Relaxed structures from a DFT study of CO on Se's site in free-standing monolayer 1T-PtSe2

They can include metastable forms and reference structures, such as a clean host or a free molecule. Learned potentials proposed many of the starting structures, and made any amorphous part.

A slab (COPt25Se49, charge -1, net moment 1 μB), relaxed in rev-vdW-DF2:
76
Lattice="18.5935 0 0 -9.2967 16.1024 0 0 0 19" pbc="T T F"
Se 16.663 1.032 7.701
Se 3.892 4.394 7.65
Se 1.816 1.103 7.786
Se 5.563 1.073 7.775
Se 9.284 1.082 7.788
Se 12.982 1.076 7.769
Se 0.003 4.241 7.786
Se 7.48 4.315 7.774
Se 11.162 4.311 7.814
Se 14.838 4.337 7.778
Se -1.871 7.494 7.827
Se 1.852 7.502 7.774
Se 5.617 7.541 7.774
Se 9.333 7.536 7.829
Se -3.732 10.727 7.847
Se -0.017 10.72 7.797
Se 3.719 10.72 7.788
Se 7.456 10.732 7.814
Se -1.88 13.948 7.797
Se 1.84 13.944 7.778
Se 5.564 13.925 7.769
Se 9.315 13.902 7.778
Se -5.601 13.955 7.827
Se 13.042 7.517 7.867
Se 11.171 10.757 7.866
Pt 1.922 3.256 9.006
Pt 3.688 0.025 9.108
Pt 7.419 0.004 9.109
Pt 18.514 0.11 9.123
Pt 16.79 3.097 9.123
Pt 5.592 3.238 9.073
Pt 9.304 3.222 9.125
Pt 13.021 3.212 9.117
Pt 0.006 6.402 9.107
Pt 3.741 6.444 9.072
Pt 7.456 6.452 9.116
Pt -1.86 9.647 9.146
Pt 1.853 9.644 9.109
Pt 5.583 9.667 9.125
Pt -3.732 12.889 9.146
Pt -0.015 12.874 9.116
Pt 3.703 12.869 9.105
Pt 7.433 12.891 9.117
Pt 1.84 16.095 9.105
Pt 5.538 16.079 9.078
Pt -3.696 6.413 9.176
Pt 11.172 6.443 9.165
Pt -5.572 9.665 9.192
Pt 9.306 9.675 9.165
Pt -7.45 12.916 9.176
C -0.457 1.883 10.211
Se 7.419 2.148 10.433
Se 11.159 2.127 10.448
Se 14.867 2.108 10.415
Se 3.701 2.194 10.382
Se -1.81 5.265 10.443
Se 1.891 5.329 10.381
Se 5.588 5.373 10.412
Se 0.01 8.557 10.442
Se 3.711 8.571 10.433
Se 1.847 11.795 10.433
Se 5.562 11.821 10.448
Se -0.018 15.025 10.434
Se 3.692 15.014 10.429
Se 7.399 15.041 10.415
Se -7.501 15.122 10.443
Se -3.741 15.053 10.443
Se 13.028 5.336 10.478
Se 9.297 5.362 10.46
Se -3.691 8.57 10.507
Se 7.433 8.591 10.46
Se 11.159 8.59 10.504
Se -5.58 11.841 10.507
Se -1.86 11.808 10.46
Se 9.276 11.836 10.478
O -0.166 2.051 11.35

A slab (COPt64Se127, charge -1, net moment 1 μB), relaxed in r2SCAN+rVV10:
193
Lattice="29.4756 0 0 -14.7378 25.5266 0 0 0 19" pbc="T T F"
Se 27.56 1.021 7.717
Se 3.854 4.352 7.662
Se 1.798 1.097 7.806
Se 5.519 1.063 7.791
Se 9.214 1.068 7.819
Se 12.893 1.07 7.834
Se 16.57 1.071 7.835
Se 20.243 1.071 7.821
Se 23.909 1.062 7.785
Se 0.007 4.199 7.806
Se 7.417 4.272 7.783
Se 11.073 4.265 7.831
Se 22.097 4.264 7.845
Se 25.748 4.287 7.786
Se -1.852 7.422 7.843
Se 1.838 7.439 7.791
Se 5.566 7.478 7.783
Se 9.246 7.465 7.821
Se -0.01 10.624 7.831
Se 3.69 10.636 7.818
Se 7.388 10.648 7.831
Se 1.836 13.818 7.829
Se 5.531 13.822 7.833
Se -0.013 17.008 7.835
Se 3.678 17.007 7.826
Se 7.371 17.005 7.835
Se -1.857 20.203 7.835
Se 1.829 20.201 7.822
Se 5.516 20.196 7.817
Se 9.207 20.186 7.821
Se 12.899 20.195 7.845
Se 14.744 23.346 7.787
Se -11.078 23.402 7.843
Se -7.384 23.397 7.831
Se -3.696 23.399 7.83
Se -0.012 23.399 7.826
Se 3.668 23.397 7.817
Se 7.347 23.387 7.801
Se 11.032 23.366 7.785
Se 14.744 4.267 7.853
Se 18.419 4.268 7.857
Se 23.965 7.438 7.892
Se 12.919 7.46 7.86
Se 16.594 7.459 7.885
Se 20.275 7.453 7.894
Se -3.692 10.622 7.878
Se 11.078 10.649 7.86
Se 14.759 10.648 7.894
Se 18.437 10.643 7.914
Se 22.114 10.63 7.91
Se -5.534 13.819 7.891
Se -1.854 13.815 7.854
Se 9.225 13.826 7.853
Se 12.914 13.832 7.885
Se 16.593 13.836 7.914
Se 20.267 13.828 7.915
Se -7.38 17.015 7.891
Se -3.699 17.01 7.861
Se 11.063 17.008 7.857
Se 14.749 17.023 7.894
Se 18.421 17.027 7.911
Se -9.227 20.209 7.879
Se -5.543 20.204 7.854
Se 16.582 20.226 7.892
Pt 1.912 3.231 9.026
Pt 3.654 0.03 9.123
Pt 7.355 0.011 9.135
Pt 29.394 0.108 9.135
Pt 27.686 3.066 9.135
Pt 5.545 3.212 9.082
Pt 9.221 3.196 9.142
Pt 23.953 3.176 9.134
Pt 0.011 6.341 9.123
Pt 3.712 6.387 9.082
Pt 7.389 6.393 9.119
Pt 1.845 9.555 9.135
Pt 5.536 9.578 9.142
Pt 3.674 19.138 9.147
Pt 7.359 19.138 9.15
Pt 1.831 22.331 9.147
Pt 5.512 22.327 9.138
Pt 9.194 22.324 9.128
Pt 12.885 22.347 9.134
Pt 3.674 25.522 9.15
Pt 7.35 25.517 9.128
Pt 11.011 25.502 9.092
Pt 11.046 0.002 9.152
Pt 14.73 -0.002 9.157
Pt 12.898 3.192 9.167
Pt 16.58 3.19 9.175
Pt 20.262 3.186 9.166
Pt -3.66 6.343 9.187
Pt 11.066 6.388 9.163
Pt 14.746 6.385 9.193
Pt 18.43 6.38 9.206
Pt 22.12 6.369 9.202
Pt -1.834 9.547 9.173
Pt -5.512 9.554 9.223
Pt 9.223 9.58 9.163
Pt 12.907 9.579 9.198
Pt 16.591 9.576 9.226
Pt 20.276 9.567 9.235
Pt -0.001 12.749 9.162
Pt -7.362 12.759 9.233
Pt -3.681 12.751 9.199
Pt 3.683 12.756 9.152
Pt 7.372 12.765 9.167
Pt 11.06 12.769 9.193
Pt 14.746 12.771 9.226
Pt 18.43 12.768 9.243
Pt -1.847 15.946 9.174
Pt 1.836 15.945 9.155
Pt 5.522 15.949 9.157
Pt -9.212 15.962 9.233
Pt -5.529 15.953 9.206
Pt 9.21 15.955 9.175
Pt 12.898 15.962 9.206
Pt 16.582 15.967 9.235
Pt -3.694 19.145 9.174
Pt -0.01 19.139 9.155
Pt 11.049 19.145 9.166
Pt -11.062 19.167 9.223
Pt -7.378 19.154 9.199
Pt 14.733 19.163 9.202
Pt -5.54 22.342 9.162
Pt -1.853 22.335 9.155
Pt -12.917 22.376 9.187
Pt -9.229 22.355 9.173
C -0.449 1.868 10.219
Se 7.357 2.141 10.449
Se 25.781 2.085 10.429
Se 3.68 2.179 10.397
Se 1.885 5.288 10.397
Se 5.542 5.327 10.419
Se 3.69 8.492 10.449
Se 9.187 24.449 10.447
Se 12.854 24.475 10.429
Se 11.052 2.124 10.483
Se 14.735 2.119 10.493
Se 18.419 2.111 10.491
Se 22.108 2.104 10.469
Se -1.791 5.213 10.454
Se 9.212 5.322 10.466
Se 12.895 5.314 10.501
Se 16.582 5.307 10.517
Se 20.272 5.297 10.516
Se 23.969 5.275 10.497
Se -3.651 8.478 10.527
Se 0.02 8.471 10.464
Se 7.373 8.508 10.466
Se 11.054 8.509 10.501
Se 14.739 8.505 10.532
Se 18.429 8.498 10.55
Se 22.123 8.488 10.548
Se -5.51 11.692 10.546
Se -1.827 11.681 10.502
Se 1.846 11.68 10.472
Se 5.523 11.7 10.483
Se 9.207 11.701 10.501
Se 12.893 11.702 10.533
Se -7.361 14.895 10.549
Se -3.676 14.887 10.518
Se 0.002 14.88 10.487
Se 3.678 14.884 10.48
Se 7.36 14.892 10.493
Se 11.045 14.898 10.517
Se 14.732 14.901 10.55
Se -9.209 18.1 10.547
Se -5.526 18.09 10.518
Se -1.844 18.08 10.492
Se 1.835 18.076 10.477
Se 5.514 18.079 10.477
Se 9.195 18.086 10.491
Se 12.881 18.099 10.516
Se 16.57 18.106 10.548
Se -11.063 21.316 10.527
Se -7.377 21.295 10.502
Se -3.693 21.279 10.488
Se -0.009 21.268 10.477
Se 3.673 21.266 10.469
Se 7.353 21.269 10.465
Se 11.034 21.285 10.469
Se 14.711 21.311 10.498
Se -9.234 24.499 10.464
Se -5.542 24.476 10.473
Se -1.851 24.461 10.48
Se 1.834 24.453 10.477
Se 5.516 24.451 10.465
Se -12.961 24.56 10.454
Se 16.582 11.701 10.56
Se 20.275 11.696 10.565
Se 18.424 14.901 10.565
O -0.125 2.055 11.338

A slab (COPt25Se49, charge -2), relaxed in rev-vdW-DF2:
76
Lattice="18.5935 0 0 -9.2967 16.1024 0 0 0 19" pbc="T T F"
Se 4.133 4.533 7.557
Se 16.657 1.029 7.782
Se 5.565 1.079 7.839
Se 7.483 4.321 7.846
Se 1.857 7.501 7.839
Se 5.625 7.541 7.846
Se 1.802 1.102 7.856
Se 9.286 1.089 7.872
Se 12.978 1.079 7.86
Se -0.004 4.231 7.856
Se 11.165 4.312 7.906
Se 14.817 4.338 7.86
Se -1.881 7.495 7.901
Se 9.338 7.539 7.916
Se -3.737 10.724 7.928
Se -0.021 10.718 7.868
Se 3.727 10.718 7.872
Se 7.458 10.734 7.906
Se -5.605 13.946 7.902
Se -1.884 13.946 7.868
Se 1.837 13.943 7.852
Se 5.564 13.92 7.86
Se 9.306 13.884 7.86
Se 13.039 7.517 7.956
Se 11.17 10.755 7.956
Pt 1.857 3.219 9.105
Pt 5.602 3.246 9.127
Pt 3.752 6.449 9.126
Pt 3.686 0.031 9.167
Pt 7.415 0.005 9.178
Pt 18.512 0.111 9.198
Pt 16.789 3.094 9.198
Pt 9.308 3.221 9.215
Pt 13.016 3.21 9.212
Pt 0.011 6.397 9.167
Pt 7.456 6.452 9.192
Pt -1.86 9.644 9.222
Pt 1.852 9.64 9.178
Pt 5.584 9.67 9.214
Pt -3.734 12.89 9.222
Pt -0.017 12.872 9.188
Pt 3.7 12.866 9.187
Pt 7.428 12.888 9.212
Pt 1.836 16.094 9.187
Pt 5.536 16.078 9.165
Pt -3.696 6.412 9.26
Pt 11.172 6.442 9.255
Pt -5.572 9.665 9.28
Pt 9.306 9.675 9.255
Pt -7.452 12.916 9.26
C -0.428 1.9 10.28
Se 3.688 2.219 10.404
Se 1.906 5.305 10.404
Se 7.409 2.139 10.516
Se 14.875 2.103 10.503
Se -1.801 5.262 10.509
Se 5.583 5.37 10.468
Se 9.292 5.359 10.543
Se 0.013 8.552 10.51
Se 3.698 8.567 10.516
Se 7.427 8.589 10.543
Se -1.86 11.808 10.536
Se 1.842 11.791 10.508
Se -0.023 15.022 10.508
Se 3.686 15.01 10.515
Se -7.499 15.132 10.509
Se -3.743 15.058 10.511
Se 7.4 15.051 10.503
Se 11.175 2.106 10.557
Se 13.029 5.334 10.57
Se -3.685 8.569 10.592
Se 11.16 8.59 10.595
Se -5.578 11.847 10.592
Se 5.552 11.845 10.556
Se 9.275 11.837 10.57
O -0.207 2.028 11.443

A slab (COPt64Se127, charge -2), relaxed in r2SCAN+rVV10:
193
Lattice="29.4756 0 0 -14.7378 25.5266 0 0 0 19" pbc="T T F"
Se 4.093 4.49 7.561
Se 27.552 1.017 7.787
Se 5.519 1.07 7.843
Se 7.428 4.281 7.84
Se 1.843 7.435 7.843
Se 5.579 7.483 7.84
Se 1.779 1.101 7.876
Se 9.219 1.078 7.885
Se 12.894 1.076 7.901
Se 16.57 1.077 7.901
Se 20.24 1.076 7.888
Se 23.904 1.064 7.853
Se 0 4.181 7.876
Se 11.083 4.27 7.909
Se 14.748 4.275 7.932
Se 18.42 4.276 7.935
Se 22.091 4.269 7.921
Se 25.733 4.287 7.855
Se -1.86 7.422 7.905
Se 9.258 7.473 7.897
Se 12.927 7.467 7.949
Se -3.699 10.62 7.95
Se -0.013 10.622 7.887
Se 3.701 10.636 7.885
Se 7.397 10.654 7.909
Se 11.088 10.652 7.948
Se -1.861 13.812 7.913
Se 1.835 13.814 7.882
Se 5.536 13.819 7.9
Se 9.233 13.825 7.931
Se -3.706 17.006 7.922
Se -0.019 17.006 7.883
Se 3.679 17.004 7.879
Se 7.376 17.002 7.9
Se 11.071 17.005 7.934
Se -9.232 20.204 7.949
Se -5.548 20.2 7.913
Se -1.862 20.199 7.883
Se 1.827 20.2 7.87
Se 5.518 20.194 7.871
Se 9.209 20.182 7.887
Se 12.9 20.188 7.92
Se 14.738 23.333 7.855
Se -11.082 23.395 7.905
Se -7.388 23.395 7.887
Se -3.699 23.4 7.882
Se -0.014 23.402 7.879
Se 3.667 23.399 7.872
Se 7.347 23.387 7.863
Se 11.031 23.361 7.853
Se 23.959 7.439 7.971
Se 16.596 7.464 7.978
Se 20.273 7.457 7.983
Se 18.437 10.645 8.011
Se 22.11 10.631 7.998
Se 14.764 10.651 7.991
Se -5.54 13.816 7.967
Se 12.92 13.831 7.978
Se 16.595 13.835 8.011
Se 20.264 13.826 8.006
Se -7.385 17.011 7.967
Se 14.752 17.019 7.982
Se 18.419 17.023 7.998
Se 16.58 20.221 7.97
Pt 1.865 3.204 9.107
Pt 5.558 3.222 9.122
Pt 3.727 6.393 9.122
Pt 3.652 0.039 9.172
Pt 7.353 0.016 9.187
Pt 11.047 0.002 9.212
Pt 14.73 -0.002 9.218
Pt 29.386 0.104 9.203
Pt 27.678 3.061 9.202
Pt 9.229 3.199 9.214
Pt 12.9 3.192 9.242
Pt 20.26 3.186 9.241
Pt 23.947 3.175 9.206
Pt 0.017 6.334 9.172
Pt 7.392 6.395 9.181
Pt 11.07 6.39 9.244
Pt -1.832 9.544 9.235
Pt 1.847 9.55 9.187
Pt 5.543 9.584 9.214
Pt 9.226 9.582 9.244
Pt 0 12.746 9.217
Pt 3.682 12.756 9.212
Pt 7.372 12.766 9.242
Pt -1.848 15.945 9.23
Pt 1.834 15.944 9.205
Pt 5.52 15.948 9.217
Pt 9.21 15.956 9.249
Pt -3.695 19.144 9.23
Pt -0.012 19.138 9.203
Pt 3.672 19.136 9.197
Pt 7.357 19.137 9.211
Pt 11.047 19.144 9.24
Pt -5.542 22.344 9.217
Pt -1.854 22.334 9.205
Pt 1.829 22.329 9.198
Pt 5.509 22.326 9.194
Pt 9.19 22.321 9.193
Pt 12.881 22.343 9.206
Pt -9.23 22.359 9.235
Pt 3.672 25.521 9.212
Pt 7.346 25.516 9.194
Pt 11.006 25.499 9.16
Pt 16.582 3.189 9.25
Pt -3.658 6.339 9.257
Pt 14.748 6.385 9.282
Pt 18.431 6.38 9.294
Pt 22.12 6.368 9.285
Pt -5.511 9.552 9.303
Pt 12.91 9.581 9.291
Pt 16.592 9.576 9.324
Pt 20.278 9.567 9.329
Pt -3.681 12.749 9.269
Pt -7.361 12.759 9.319
Pt 11.061 12.77 9.282
Pt 14.747 12.772 9.323
Pt 18.431 12.768 9.34
Pt -9.211 15.963 9.319
Pt -5.53 15.952 9.278
Pt 12.899 15.963 9.294
Pt 16.582 15.968 9.328
Pt -11.063 19.169 9.303
Pt -7.379 19.155 9.269
Pt 14.733 19.164 9.284
Pt -12.919 22.38 9.257
C -0.452 1.866 10.293
Se 3.672 2.206 10.409
Se 1.905 5.268 10.409
Se 7.354 2.135 10.514
Se 22.103 2.097 10.542
Se 25.771 2.077 10.502
Se -1.783 5.21 10.51
Se 5.541 5.327 10.46
Se 9.211 5.319 10.533
Se 0.027 8.468 10.516
Se 3.683 8.493 10.514
Se 7.37 8.509 10.533
Se 1.846 11.679 10.527
Se 0.004 14.881 10.54
Se 3.673 14.888 10.536
Se -1.842 18.081 10.545
Se 1.832 18.077 10.526
Se 5.508 18.081 10.534
Se -3.691 21.28 10.54
Se -0.009 21.265 10.526
Se 3.668 21.263 10.521
Se 7.345 21.267 10.526
Se 11.026 21.284 10.541
Se 1.833 24.447 10.534
Se 5.51 24.445 10.526
Se 9.178 24.444 10.514
Se -9.233 24.506 10.516
Se -5.543 24.476 10.527
Se -1.85 24.454 10.537
Se 12.843 24.47 10.502
Se -12.96 24.568 10.51
Se 11.076 2.104 10.57
Se 14.739 2.11 10.564
Se 18.418 2.103 10.563
Se 12.896 5.308 10.583
Se 16.584 5.3 10.602
Se 20.273 5.29 10.599
Se 23.972 5.27 10.573
Se -3.643 8.476 10.597
Se 11.053 8.509 10.586
Se 14.74 8.503 10.628
Se 18.432 8.495 10.645
Se 22.129 8.485 10.635
Se -5.503 11.693 10.626
Se -1.821 11.68 10.564
Se 5.517 11.731 10.569
Se 9.203 11.705 10.583
Se 12.891 11.705 10.627
Se -7.357 14.898 10.633
Se -3.671 14.888 10.584
Se 7.355 14.9 10.563
Se 11.039 14.903 10.601
Se 14.73 14.906 10.645
Se -9.205 18.105 10.626
Se -5.522 18.094 10.584
Se 9.188 18.09 10.562
Se 12.876 18.103 10.598
Se 16.57 18.112 10.634
Se -11.062 21.324 10.597
Se -7.375 21.3 10.564
Se 14.708 21.316 10.572
Se 16.584 11.702 10.659
Se 20.279 11.697 10.659
Se 18.427 14.905 10.659
O -0.21 2.005 11.439
